First-principles data

At the rev-vdW-DF2//r2SCAN+rVV10 level, the reaction [C4H9S]* + ZrCl4 → Cl* + [C4H9S]ZrCl3* at a full inhibitor layer of butanethiol (bound by BuSH → C4H9S* + ½ H2; 5.6 per nm²), less one molecule per cell, on pristine (100) surface of TiN (1.78 nm² cell) (remark: not checked against measurements; from a constrained structure, not a true saddle; its electronic state is in doubt; the reference layer relaxed to a lower form) shows an activation barrier from the adsorbed state of 1.22 eV.

At the RPBE//r2SCAN+rVV10 level, the reaction O-Hf(NEtMe)3* + O3 → O-Hf(NEtMe)2(NMeCHMe-OOOH)* (oxidant's insertion; following O-H* + Hf(NEtMe)4 → O-Hf(NEtMe)3* + HNEtMe; the grafted Hf is bonded to one O and one OH of the surface) on α-cristobalite SiO2(101) with single silanols (one OH per surface Si) at 4.9 per nm² (1.63 nm² cell) (remark: not checked against measurements; a higher saddle may lie on the way; a spin crossing wasn't calculated; an electron probably moves on adsorption; its electronic state is in doubt; one determinant describes ozone poorly; the surface has already gained unpaired spins) shows an activation energy from the adsorbed state of 0.05 eV and an effective energy barrier (largest climb from any state to any later state on the path) of 0.28 eV.

According to HSE06-D3(BJ)//r2SCAN+rVV10, the reaction GeH3CH3(g) → GeH2CH3* + H* (dissociative adsorption) at the two atoms of one dimer (bare Si and bare Si) on otherwise Cl-covered Si(001) with a (2×1) reconstruction (2.36 nm² cell) (remark: r2SCAN+rVV10 missed its lab check on barriers) has an activation energy from the adsorbed state of 0.28 eV, a relative energy of the transition state (zero = separated reactants) of -0.69 eV and an activation energy for the back reaction of 2.07 eV.

At the optB88-vdW//r2SCAN+rVV10 level, the reaction Hf(MeCp)2Me(OMe) → C14H19HfO* + H* (by C-H scission; Hf(MeCp)2Me(OMe) = methoxo(methyl)bis(methylcyclopentadienyl)hafnium) on W(110) (clean surface) (1.13 nm² cell) (remark: r2SCAN+rVV10 missed its lab check on barriers; crowded by its periodic images; the adsorbed molecule has a nearly broken bond) shows an activation barrier from the adsorbed state of 0.20 eV.

According to r2SCAN+rVV10, the reaction H* + H* → H2(g) (recombinative desorption) at neighbouring atoms of two dimers in one row (Ge-H and Ge-H) on H-covered Ge(001)-2×1 with one Sb atom in place of the first atom's dimer partner (no H on Sb, 2.56 nm² cell) (remark: this method missed its lab check on barriers) has an activation barrier of 1.66 eV and a reverse activation energy from the adsorbed products of 0.14 eV.

According to r2SCAN+rVV10, the reaction Cl* + H* → HCl(g) (recombinative desorption) at the two atoms of one dimer (Si-Cl and Si-H) on Si(001)-2×1 with H background coverage around the reaction site and one Sb atom just beneath that site (2.36 nm² cell) (remark: this method missed its lab check on barriers) has an activation barrier of 2.02 eV, a reverse activation energy from the adsorbed products of 0.09 eV and an Ea,overall incl. desorption (largest energy increase from any state to a later one) of 2.07 eV.

At the r2SCAN+rVV10 level, the reaction [C2F3O2]* + Hf(NMe2)4 → NMe2* + [C2F3O2]Hf(NMe2)3* (Hf(NMe2)4 = tetrakis(dimethylamido)hafnium) at a full inhibitor layer of CF3COOH (bound by CF3COOH → C2O2F3* + ½ H2; 6.1 per nm²) on Cu(111) (clean surface) (1.48 nm² cell) (remark: not checked against measurements; a lower path may exist; from a constrained structure, not a true saddle; the adsorbed precursor is ionized, so this holds only at about one per cell) shows an activation barrier from the adsorbed state of 4.68 eV.

At the rev-vdW-DF2//r2SCAN+rVV10 level, the etch step (*N)3Si(NH2) + HF(g) + H2O(g) → (*N)3SiF + H2O(g) + NH3(g) (HF replacing NH2, with H2O as the proton's relay) on a-Si3N4 surface model with 4.3 NH2 sites and 4.3 NH sites per nm² (at the Si that starts bonded to N at 1.72, N at 1.75, N at 1.77 and N at 1.77 Å, whose 1.72 Å bond breaks, 1.16 nm² cell) (remark: r2SCAN+rVV10 missed its lab check on barriers; a barrierless path may exist; a higher saddle may lie on the way; its edge-sharing tetrahedra may be unusually reactive; one patch of a glass that a learned potential made; one site of one small amorphous model; the saddle covers only a later part of the step; the surface is metastable, as it has a lower form) shows an activation energy from the adsorbed state of 0.94 eV, a transition state energy ETS referenced to the free reactants of -0.64 eV and an effective activation energy Ea,eff (largest rise from any state to any subsequent state, desorption included) of 0.94 eV.

At the HSE06-D3(BJ)//r2SCAN+rVV10 level, the reaction Cl* + H* → HCl(g) (recombinative desorption) at the two atoms of one dimer (Si-Cl and Si-H) on otherwise bare Si(001)-2×1 with one Ge atom in the nearest like top site that isn't bonded to the site (2.36 nm² cell) (remark: r2SCAN+rVV10 missed its lab check on barriers; a lower path may exist; no saddle was found) shows an activation barrier of 2.83 eV.

According to rev-vdW-DF2//r2SCAN+rVV10, the reaction HfCp2Me2 → Hf(C5H5)2Me* + Me* (HfCp2Me2 = bis(cyclopentadienyl)dimethylhafnium) on OH-terminated a-WO3 (4.1 OH/nm²) as a model for tungsten native oxide (1.46 nm² cell) (remark: r2SCAN+rVV10 missed its lab check on barriers; one patch of a glass that a learned potential made) has an activation barrier from the adsorbed state of 0.62 eV and a ΔETS (vs. separated reactants) of -0.21 eV.

According to PBE0-D3(BJ) on r2SCAN+rVV10 geometries, the reaction Si-Si + H2O → Si-OH + H-Si of one molecule with one Si-Si bond in a-Si:H supercell of composition H12Si108 (hydrogen atomic fraction 10%) (at the bond with the lowest transition state found) (remark: barely checked against measurements; a learned potential made the glass; probably about 0.2 eV too low, to judge by coupled cluster on molecules) has an activation energy relative to the molecule's lowest-energy state next to the bond of 0.93 eV.

According to PBE0-D3(BJ) on r2SCAN+rVV10 geometries, the reaction Si-N + NH3 → Si-NH2 + H-N of one molecule with one Si-N bond in amorphous silicon nitride with excess silicon and 13 at.% incorporated H (SiN:H, simulated as Si52N56H16) (mean over 3 typical bonds) (remark: barely checked against measurements; the glass is a bond-switching model; probably about 0.2 eV too low, to judge by coupled cluster on molecules; many such bonds gave no path; at some sites the attacked bond doesn't fully break; at some sites a higher saddle may lie on the way; at some sites it includes the molecule's move from another atom, where it may react more easily) has an activation energy relative to the molecule's lowest-energy state next to the bond of 2.65 eV.